DFT results

formula  symmetry  functional  result
C<sub>10</sub>H<sub>12</sub>Br<sub>4</sub>Cl<sub>2</sub>CuN<sub>2</sub>O  #2  r2SCAN+rVV10  VBM offset between the two spin channels 0.04 eV; E<sub>CBM</sub>(opposite spin) − E<sub>CBM</sub> 1.37 eV
CsKLiH3  P21/m  r2SCAN shifted to the HSE06 gap  refractive index n at 33° from [100] (λ = 589 nm) 1.62; refractive index along the b axis at 589 nm 1.65; RI at 589 nm (20° from the c axis) 1.65
C<sub>12</sub>H<sub>17</sub>NO<sub>3</sub>S  #2  r2SCAN+SOC  SOC-induced valence-band spin splitting 0.00 meV; α (VB spin splitting) 0.00 eV Å; CB spin splitting 0.00 meV; conduction-band spin-splitting constant α 0.00 eV Å
Ni5CuGa3  P63/mcm  DFT-r2SCAN  plasma frequency ω<sub>p</sub> 4.22 eV; v<sub>F</sub>,rms 3.96 ×10⁵ m/s; product of resistivity and mean free path 12.1 ×10⁻¹⁶ Ω m²; lowest Drude plasma frequency 4.05 eV; maximum plasma frequency 4.30 eV; best-axis ρλ 11.9 ×10⁻¹⁶ Ω m²